Task: estimate the PBEsol+DMFT result for the (101) surface of Nb5Te4 (space group I4/m) (6.8 Å film).
Answer: largest long-lived d-shell local moment in the paramagnetic state 0.234 Bohr magnetons, max. instantaneous d moment 1.804 Bohr magnetons and effective mass enhancement 1.150

Q: What does PET-MAD-S 1.6 (machine-learned potential) give for Bi3SbAsSe2 (space group P-1, No. 2)?
A: The incompressibility is 32 GPa.